- a-InGaZnO₄ (low density, 5.53 g/cc), In atom (with a share of the trapped electrons; neighbours O at 2.06 and 2.14 Å; nearest metal Zn at 2.56 Å; 2.48 Å from the defect) at an O vacancy holding one H (charge -1; as H on metal; the missing O was bonded to 2 In and 1 Ga; nearest metals Ga at 2.0 Å, In at 2.6 Å, In at 2.9 Å, Ga at 2.9 Å and Zn at 3.3 Å): r²SCAN (remark: not checked against measurements; a learned potential made the glass; metals trap two of the electrons, and in HSE06 such forms are almost never as stable as charge +1; without the cell's charged background, about 0.2 eV higher per unit of positive charge; with the core hole its sign may differ) initial-state In 1s binding-energy shift (relative to its element's mean in the defect-free film) 0.28 eV, initial-state In 1s binding-energy shift (relative to the same atom without the defect) 0.58 eV